DFT (PBEsol) predicts that DyNi2P2 [I4/mmm] has a magnetic moment of 0.9 μB per atom.